GaN (gallium mononitride), Sb dopant on a Ga site (SbGa), charge +1, spin 1/2, about C3v symmetry, nucleus: Ga with 4 N at 1.94 to 1.98 Å, 7.34 Å from the atom with the most spin
functional: r2SCAN on HSE06 geometries
remark: the isotropic part lacks core polarization; in a test radical the isotropic part was over 25% off the all-electron value
⁶⁹Ga isotropic hyperfine coupling: 10.2 MHz
anisotropic part (A∥ − a$_{iso}$)/2 of the ⁶⁹Ga hyperfine interaction: 0.25 MHz

GaP (gallium monophosphide), missing P atom (VP), charge +2, spin 1/2, about C3v symmetry, nucleus: Ga with 4 P at 2.35 to 2.40 Å, 3.66 Å from the atom with the most spin, mean of 6 alike
functional: PBEsol on HSE06 geometries
remark: this charge is never the stable one; the isotropic part lacks core polarization
⁶⁹Ga isotropic hyperfine coupling: 23.5 MHz
anisotropic part (A∥ − a$_{iso}$)/2 of the ⁶⁹Ga hyperfine interaction: 1.36 MHz

beta-gallium sesquioxide (space group #12), complex formed by a F dopant on an O site and a N dopant on an O site (FO–NO), charge +1, spin 1/2, on the O site with 3 Ga at a mean 1.91 Å and the O site with 3 Ga at a mean 1.87 Å, about C1 symmetry, nucleus: Ga with 1 N at 1.93 Å and 4 O at 1.94 to 2.08 Å, 1.93 Å from the atom with the most spin
functional: PBEsol on HSE06 geometries
remark: the isotropic part lacks core polarization
⁶⁹Ga isotropic hyperfine coupling: -124 MHz
anisotropic part (A∥ − a$_{iso}$)/2 of the ⁶⁹Ga hyperfine interaction: 1.91 MHz

InGaZnO$_4$ (indium gallium zinc oxide) (space group #10), Zn antisite on the In site (ZnIn), Ga and Zn ordered in rows, charge +1, spin 1, on the In site with 6 O at a mean 2.19 Å, about Cs symmetry, nucleus: Ga with 5 O at 1.87 to 2.16 Å, 3.92 Å from the atom with the most spin
functional: r2SCAN on HSE06 geometries
remark: the isotropic part lacks core polarization; in a test radical the isotropic part was over 25% off the all-electron value
⁶⁹Ga isotropic hyperfine coupling: -9.38 MHz
anisotropic part (A∥ − a$_{iso}$)/2 of the ⁶⁹Ga hyperfine interaction: -0.13 MHz

zinc-blende GaAs (space group F-43m), F on As's site, charge +1, spin 1/2, about Cs symmetry, nucleus: Ga with 3 As at 2.45 to 2.48 Å, with the most spin
functional: DD-PBE0 on HSE06 geometries
remark: this charge is never the stable one; the isotropic part lacks core polarization
⁶⁹Ga isotropic hyperfine coupling: 1277 MHz
anisotropic part (A∥ − a$_{iso}$)/2 of the ⁶⁹Ga hyperfine interaction: 71.7 MHz

α-quartz silicon(IV) oxide, complex formed by a Ga dopant on a Si site and the H interstitial (Ga$_{\mathrm{Si}}$–H$_{\mathrm{i}}$), charge -1, spin 1/2, about C1 symmetry, nucleus: Ga with 3 O at 1.82 to 1.93 Å, part of the defect and with the most spin
functional: DD-PBE0 on HSE06 geometries
remark: this charge is never the stable one; the isotropic part lacks core polarization
⁶⁹Ga isotropic hyperfine coupling: 4509 MHz
anisotropic part (A∥ − a$_{iso}$)/2 of the ⁶⁹Ga hyperfine interaction: 97.6 MHz